According to optB88-vdW//r2SCAN+rVV10, the reaction [C6H6O3P]* + HfCl4 → Cl* + [C6H6O3P]HfCl3* at a full inhibitor layer of phenylphosphonic acid (bound by PhPO3H2 + OH* → PC6H5O3* + H* + H2O; 3.3 per nm²) on a-HfO<sub>2</sub> with an OH site density of 6.7 sites/nm² (A = 1.19 nm² per cell) (remark: not checked against measurements; in the adsorbed product the ligand only bridges to the surface; one patch of a glass that a learned potential made) has a reaction energy (from the separated reactants to the adsorbed products) of -1.42 eV.